Simulation summary

We ran r²SCAN on a neutral vacant sulfur site in distorted perovskite calcium hafnium sulfide and found that its change in total supercell magnetisation on introducing a vacancy is 0.00 μB.
When a neutral I vacancy in SrInI3 (Cmcm) is calculated with r2SCAN+rVV10, the change in total supercell magnetisation on introducing a vacancy is 1 μB.
We ran r²SCAN on a neutral vacant selenium site in IrAsSe (P213, No. 198) and found that its change in total supercell magnetisation on introducing a vacancy is 0.00 μB.
We ran r²SCAN on a neutral Cu vacancy in ScCu4Ag (F-43m) and found that its change in total supercell magnetisation on introducing a vacancy is 0.00 μB.
When a neutral O vacancy in Li5Mn9TiO20 (P-1) is calculated with r2SCAN+U, the change in total supercell magnetisation on introducing a vacancy is -2 μB.
When a neutral Se vacancy in AgCd2InSe4 (I-42m) is calculated with r2SCAN+rVV10, the change in total supercell magnetisation on introducing a vacancy is 0.00 μB.
We ran r²SCAN on a neutral vacant silicon site in GeSi7 (P-43m, No. 215) and found that its change in total supercell magnetisation on introducing a vacancy is 0.00 μB.
When a neutral O vacancy in Na2Pd3O4 (Immm) is calculated with r²SCAN, the change in total supercell magnetisation on introducing a vacancy is 0.00 μB.
When a neutral Ag vacancy in AgCdInS3 (C2221) is calculated with r2SCAN+rVV10, the change in total supercell magnetisation on introducing a vacancy is 0.00 μB.
We ran r²SCAN on a neutral vacant iridium site in NiIr3 (I4/mmm, No. 139) and found that its change in total supercell magnetisation on introducing a vacancy is -0.73 μB.
When a neutral N vacancy in Li3MgMnN3 (R-3) is calculated with r²SCAN, the change in total supercell magnetisation on introducing a vacancy is 1 μB.
We ran r²SCAN on a neutral vacant aluminum site in GaAl3P4 (P-43m, No. 215) and found that its change in total supercell magnetisation on introducing a vacancy is 3 μB.
When a neutral vacant nitrogen site in NaSr5Ge5N2 (Pmmn, No. 59) is calculated with r²SCAN, the change in total supercell magnetisation on introducing a vacancy is 0.00 μB.
We ran r2SCAN+rVV10 on a neutral vacant indium site in AgIn5Se8 (P-42m, No. 111) and found that its change in total supercell magnetisation on introducing a vacancy is 0.00 μB.
When a neutral Zn vacancy in Ba2AuZn3 (Cm) is calculated with r²SCAN, the change in total supercell magnetisation on introducing a vacancy is 0.00 μB.
We ran r²SCAN on a neutral vacant magnesium site in Mg2AuGa (Fm-3m, No. 225) and found that its change in total supercell magnetisation on introducing a vacancy is 0.00 μB.